Computed values

Crystal; Symmetry; Theory; Inverse screening length μ [Å⁻¹]
Cs3InCl6; P2_1/c; a fit to the RPA's screening (on r2SCAN's bands); 1.22
K3BeH5; P6_3mc; a fit to the RPA's screening (on r2SCAN's bands); 1.21
Na6BiH2Br; P6_3/mmc; a fit to the RPA's screening (on r2SCAN's bands); 1.04
SrSnN2; R-3m; a fit to the RPA's screening (on r2SCAN's bands); 1.40